Simulation summary

PBE0@PBE predicts that YAgTe2 (P-421m) has a theoretical minimum direct band gap of 2.331 eV.